According to DFT-HSE06, Cu3In2GaSe6 (space group C2, No. 5) has a calculated lowest direct bandgap of 0.99 eV and a calculated band-gap energy (incl. SOC) of 0.91 eV.

According to DFT-r2SCAN, Mo2P3 (space group P-6m2) has an average surface energy of the equilibrium crystal shape of 1.83 J/m², a proportion of the equilibrium particle surface occupied by the dominant facet type of 30 %, a particle flatness (Wulff model) of 1.38, an elongation of the equilibrium crystal shape of 1, a Wadell sphericity of the Wulff polyhedron of 0.94 and an energy of formation of a 5 nm nanocrystal of -0.381 eV atom⁻¹.

According to r2SCAN+rVV10, SrMgTe2 (space group P3m1, No. 156) has a bulk modulus B0 of 33 GPa.

At the DFT-r2SCAN level, the (10-10) surface of Hf2Ru5Ga2 (space group P-3m1) shows a workfunction of 4.05 eV.

At the DFT-r2SCAN level, the (116) surface of Pt2Ge (space group I4/mmm) shows a workfunction of 5.05 eV.

At the DFT-r2SCAN level, a neutral Al monovacancy (V_Al) in Mg8Al16O31 (space group R3m, No. 160) (Al-rich limit) shows a formation energy E_f of 4.32 eV.

At the r2SCAN+U level, CdNi12O6(OH)10F4 (space group C2/m) shows an average surface energy of the equilibrium crystal shape of 0.50 J/m², a proportion of the equilibrium particle surface occupied by the dominant facet type of 34 %, a particle flatness (Wulff model) of 1.22, an elongation of the equilibrium crystal shape of 2.65 and an energy of formation of a 5 nm nanocrystal of -1.308 eV atom⁻¹.

According to DFT-r2SCAN, the (11-20) surface of hexagonal antiperovskite Ba3SbN (space group P6_3/mmc, No. 194) has a surface energy per unit area of 0.57 J/m².